nickel antimony sulfide (NiSbS) (P2_13), ε_biax = +2.4% in the (001) plane, all other strains zero; PBEsol; average nearest-neighbor distance 2.416 angstrom; min. S–1NN distance 2.346 angstrom; longest center-to-vertex distance in the S coordination polyhedron 2.572 angstrom
Se7TeZn8 (R3m), uniaxial strain ε = -0.75% along [0001]; Stillinger-Weber (force field); atomic volume 23.5 Å³ per atom
As2Ga4P3Sb (Cm), ε_biax = +2% in the (001) plane, all other strains zero; GFN1-xTB (tight binding); strain energy per atom 6.851 meV atom⁻¹; ⟨σ∥⟩ (tension positive) 2.204 GPa
cubic BaCl2 (Fm-3m); r2SCAN; compression modulus 33 GPa [expt.: BaCl2 (Pnma): bulk modulus = 47.2 GPa]